Calculated properties

- triclinic Bi1 Cl4 Se1 Te1 (No. 2): GW (G0W0 from r²SCAN) theoretical bandgap energy 2.7 eV